Computed values

r2SCAN on r2SCAN+rVV10 geometries gives an N atom (in F4H2MoN; bonded to 2 H and Mo) of the adsorbed product of the step N-MoF5* + NH3 → N-MoF4(NH2)* + HF (earlier: MoF6 binds at N-H and loses F as HF) on β-Si₃N₄(0001) surface with 6.0 NH₂ and 6.0 NH groups per nm² (adsorbate coverage of 0.67 per nm²) (remark: the product may have lower forms; less sure, as electrons probably drifted into a level that the hole pulls down) a net Bader charge of the core-ionized nitrogen atom, core-hole charge included of -1.24 e and a number of electrons gained by the adsorbate on core-hole formation from Bader analysis, which overestimates the charge transfer of 0.29.

r2SCAN gives a Sb dopant on a Ga site in alpha-gallium(III) nitride (charge 0, atom: N with 3 Ga at 1.94 to 1.97 Å and 1 Sb at 2.09 Å, 2.1 Å from the defect) a ground-state Bader charge of N of -1.60 e and a Bader charge difference Δq of N (defective minus pristine crystal) of 0.01 e.

r2SCAN on r2SCAN+rVV10 geometries gives an N atom (in C4H12NO3Si; bonded to 2 C and Si; accepting an H bond from O) of the adsorbed product of the step O-SiMe2(NMe2)* + O3 → O-SiMe2(NMeCH2-OOOH)* (earlier: SiMe2(NMe2)2 binds at O-H and loses NMe2 as HNMe2) on low-cristobalite SiO₂ (101) facet terminated by single silanols at 4.9/nm² (adsorbate coverage of 0.61 per nm²) (remark: the product may have lower forms) a Bader charge on N in the ground state of -1.47 e, a net Bader charge of the core-ionized nitrogen atom, core-hole charge included of -1.30 e and a number of electrons gained by the adsorbate on core-hole formation from Bader analysis, which overestimates the charge transfer of 0.13.